Simulation summary

PBEsol run on CsLiZnF6 (P312, trigonal) finished: frequency of the lowest Γ-point optical mode (negative values denote imaginary frequencies) = 61.26 1/cm
SevenNet-0+D3(BJ) (machine-learned potential) run on BaGa2O4 (P21) finished: frequency of the lowest Γ-point optical mode (negative values denote imaginary frequencies) = 50.06 1/cm
PET-OMat-S (machine-learned potential) run on Nb3TiRh2 (P4mm, tetragonal) finished: frequency of the lowest Γ-point optical mode (negative values denote imaginary frequencies) = 46.52 1/cm
PBEsol run on TiWPtAl3 (Amm2, orthorhombic) finished: frequency of the lowest Γ-point optical mode (negative values denote imaginary frequencies) = 113.7 1/cm
PBEsol run on RbTlPb2Cl6 (R3) finished: frequency of the lowest Γ-point optical mode (negative values denote imaginary frequencies) = 38.72 1/cm
HSE12s run on Cu2HfAs2 (P-3m1, trigonal) finished: frequency of the lowest Γ-point optical mode (negative values denote imaginary frequencies) = 92.53 1/cm
PBEsol run on In2Ga3BSb6 (Pmm2, orthorhombic) finished: frequency of the lowest Γ-point optical mode (negative values denote imaginary frequencies) = 29.11 1/cm
rVV10 run on tin sesquisulfide (P-3m1, trigonal) finished: frequency of the lowest Γ-point optical mode (negative values denote imaginary frequencies) = -44.16 1/cm
PBEsol run on spinel MgTi2O4 finished: frequency of the lowest Γ-point optical mode (negative values denote imaginary frequencies) = 168.8 1/cm
r²SCAN run on Ta8Al (I4/mmm, tetragonal), -1% biaxial strain in the (001) plane finished: frequency of the lowest Γ-point optical mode (negative values denote imaginary frequencies) = 71.86 1/cm
PBEsol run on MgSnS2 (R-3m, rhombohedral), at 2 GPa finished: frequency of the lowest Γ-point optical mode (negative values denote imaginary frequencies) = 64.88 1/cm
r²SCAN run on rutile molybdenum dioxide (P42/mnm, tetragonal), +2.4% shear strain between [110] and [001] finished: frequency of the lowest Γ-point optical mode (negative values denote imaginary frequencies) = 160.0 1/cm
GFN1-xTB (tight binding) run on Ni3Si (Pm-3m), +1% uniaxial strain along [110] finished: frequency of the lowest Γ-point optical mode (negative values denote imaginary frequencies) = -60.92 1/cm
r2SCAN+rVV10 run on HfMoS3Te (P3m1, trigonal), -0.8% biaxial strain in the (0001) plane finished: frequency of the lowest Γ-point optical mode (negative values denote imaginary frequencies) = 23.19 1/cm
PBEsol run on Na2SnZrS4 (P2/m, monoclinic) finished: frequency of the lowest Γ-point optical mode (negative values denote imaginary frequencies) = 69.99 1/cm
r²SCAN run on In4Al2NSb5 (Pm, monoclinic) finished: frequency of the lowest Γ-point optical mode (negative values denote imaginary frequencies) = 32.44 1/cm